DFT results

With PBE, we obtain for KYHf2O6 in P4/mmm a ΔHf of -3.13 eV per atom.

Calculations on Y4AsO4Cl in P2/m with rSCAN (remark: doubtful: it includes the strain energy of another functional's geometry) yield a ΔHf of -3.34 eV per atom.

With PBE, we obtain for LaAl2Zn2 in P-3m1 a ΔHf of -0.13 eV per atom.

Calculations on Na2TaNbO6 in C2 with LDA (remark: doubtful: it includes the strain energy of another functional's geometry) yield a ΔHf of -2.84 eV per atom.

With LDA, we obtain for Pb2Sn8Se5Te5 in Cm (remark: doubtful: it includes the strain energy of another functional's geometry) a ΔHf of -0.33 eV per atom.

Calculations on TaNb3S4Se4 in P3m1 with rev-vdW-DF2 (remark: doubtful: it includes the strain energy of another functional's geometry) yield a ΔHf of -1.01 eV per atom.

Calculations on TaW4GeSi9 in I4mm with r²SCAN (remark: doubtful: it includes the strain energy of another functional's geometry) yield a ΔHf of -0.26 eV per atom.

With PBEsol, we obtain for Cu2Nb4O11 in C2/m a ΔHf of -2.23 eV per atom.

With LDA, we obtain for HfRuV2S8 in P2/m a ΔHf of -0.98 eV per atom.

With PET-OMAD-S+D3(BJ) (machine-learned potential), we obtain for CdHgCl2Br2 in P21/m (P21/m site ordering, fraction of unlike pairs = 0%) a ΔHf of -0.90 eV per atom.

With PBEsol, we obtain for MoPO5 in P4/n a ΔHf of -2.12 eV per atom.

With MACE-MPA-0 (machine-learned potential), we obtain for NiCuAl in I-4m2 a ΔHf of 0.01 eV per atom.